DFT results

Mg in an interstitial position in Ge (charge state +2, free-carrier scattering neglected, defect concentration 1 × 10²⁰ cm⁻³, T = 300 K, RTA) was studied in r²SCAN + T-matrix and Boltzmann transport (remark: this method missed its lab check on dopants that give free carriers), where its phonon frequency (below which 50% of the heat is carried) equals 1.3 THz and its phonon mean free path (below which 50% of the heat is carried) equals 590 nm.
Substitutional B on the N site in AlN (1E20 defects/cm3 of charge +4, B shifted off its lattice site (interstitial-like, adjacent vacancy), no phonon scattering by carriers, single-mode RTA, 300 K) was studied in PBEsol (partly with r²SCAN force constants) + T-matrix and Boltzmann transport (remark: the same calculation in r2SCAN missed its lab check on dopants that give free carriers; the defect's scattering is probably a little low), where its phonon frequency (below which 50% of the heat is carried) equals 2.6 THz and its phonon mean free path (below which 50% of the heat is carried) equals 660 nm.